Computed values

formula & case & theory & remark & work function [eV] \\
\hline
LaNdSe$_6$ & two-dimensional (2D) nanosheet & r²SCAN+D3(BJ) & doubtful & 5.84 \\